DFT results

Crystal, Space group, Case, Theory, Result
hexagonal NbCrSi, P-62m, -, GGA-PBEsol, magnetization M 0.00 Bohr magnetons per atom
monoclinic SbTeSe3, P21/m, -, "r2SCAN+rVV10, from the Fermi surface", mean intraband plasma frequency 2.88 eV
Tb4C2N, R-3m, -, r²SCAN, bulk elastic modulus 69 GPa
orthorhombic Na5YO4, Immm, -, r²SCAN, "largest eigenvalue of κ_lat (r2SCAN, phonon BTE, T = 300 K) 6.99 W/(m K)"
tetragonal ZrMo2B2, P4/mbm, spin-orbit: if heavy, linear response in r2SCAN, λep 0.311
monoclinic MgBe2Te3, Cc, -, Boltzmann equation in r2SCAN+rVV10, ratio of coherence conductivity κc to total lattice thermal conductivity κL at 300 K (BTE with the r2SCAN functional) 0.72 %; r2SCAN+rVV10 anisotropy ratio (max/min) of the lattice thermal conductivity at 300 K 1.09; smallest principal value of the lattice thermal conductivity tensor at 300 K from r²SCAN with van der Waals interactions 14.66 W/(m K); mode-averaged phonon linewidth normalized by frequency at 300 K in r2SCAN with van der Waals corrections 0.5 %; average lattice thermal conductivity at 300 K from the Boltzmann transport equation with r2SCAN 15.46 W/(m K)
RbGdW2O8, C2/c, -, "HSE06, on the structure from r2SCAN+U", high-frequency dielectric constant ε∞ 3.93
orthorhombic Ni5SnAs2, Immm, -, r²SCAN, bulk elastic modulus 162 GPa
ZnHfN2, P3m1, -, r²SCAN, "κL along a at 300 K (BTE, r2SCAN) 9.48 W/(m K); phonon thermal conductivity along b at 300 K from r²SCAN Boltzmann transport calculations 9.48 W/(m K); lattice thermal conductivity along the c axis at 300 K (BTE, r2SCAN) 7.05 W/(m K); MFP below which phonons contribute 50% of κ_lat at 300 K (r²SCAN, BTE) 32.8 nm; isotopically pure average lattice thermal conductivity at 300 K (r2SCAN, BTE) 8.78 W/(m K); proportion of heat-carrying phonon scattering due to four-phonon interactions in an r2SCAN BTE calculation at 300 K 8.7 %"
tetragonal AgAl5S8, P-4, -, r²SCAN, V/N 21.3 Å^3/atom
orthorhombic InVO4, Cmcm, -, Boltzmann equation in r2SCAN, "ratio of coherence conductivity κc to total lattice thermal conductivity κL at 300 K (BTE with the r2SCAN functional) 1.80 %; κph anisotropy ratio (max/min, 300 K, r2SCAN-BTE) 1.61; lowest directional κL at 300 K (r2SCAN, phonon BTE) 9.22 W/(m K); average frequency-normalised phonon broadening at 300 K at the r2SCAN level 1.5 %; r2SCAN direction-averaged lattice thermal conductivity κL at 300 K 11.81 W/(m K)"
monoclinic ZrSnO4, P2/c, "temperature: 300, grain: 20", r²SCAN, "largest eigenvalue of κ_lat (r2SCAN, phonon BTE, T = 300 K) 14.24 W/(m K); isotopically pure average lattice thermal conductivity at 300 K (r2SCAN, BTE) 12.72 W/(m K); proportion of heat-carrying phonon scattering due to four-phonon interactions in an r2SCAN BTE calculation at 300 K 3.0 %; MFP below which phonons contribute 50% of κ_lat at 300 K (r²SCAN, BTE) 49.3 nm; κL along a at 300 K (BTE, r2SCAN) 14.13 W/(m K); phonon thermal conductivity along b at 300 K from r²SCAN Boltzmann transport calculations 10.31 W/(m K)"
Y3Ru2Ga9, Immm, -, r²SCAN, shear elastic modulus 72 GPa; elastic modulus (E) 178 GPa
tetragonal W4Mo3, I4/mmm, -, r²SCAN, V/N 15.8 Å^3/atom
hexagonal AlZr3N2, P63/mmc, -, r²SCAN, shear elastic modulus 123 GPa; elastic modulus (E) 300 GPa
monoclinic RbIn3S5, P2/m, (1 0 1)-oriented surface, r²SCAN, γ_surf 0.30 J/m2